NbWV4 (F-43m) by HSE06 => enthalpy of formation -0.1 eV per atom